First-principles data

1. Al* on hcp Ru(11-20), one adsorbate per cell, slab supercell with a 80 Å² surface area per side: r2SCAN mean Ru-Al bond length between added atoms and substrate 2.58 angstrom